Calculated properties

With r²SCAN+D3(BJ)-ATM, we obtain for the point defect As_Se in a sheet of WSeTe (1-in-12 replacement) (remark: doubtful: it includes the strain energy of another functional's geometry) a substitution energy of 1.7 eV.
Calculations on the point defect Pb_In (site 2 of 2) in In2GaP3 (No. 156) (1-in-8 replacement) with r2SCAN (remark: doubtful: it includes the strain energy of another functional's geometry) yield a substitution energy of 1.8 eV.
Calculations on the point defect P_S (site 4 of 6) in Be2Zn6S6TeSe (No. 6) (1-in-12 replacement) with PBE (remark: doubtful: it includes the strain energy of another functional's geometry) yield a substitution energy of 1.7 eV.
Calculations on the point defect Cl_C in TiNbInC (No. 187) (1-in-8 replacement) with PBE yield a substitution energy of 2.8 eV.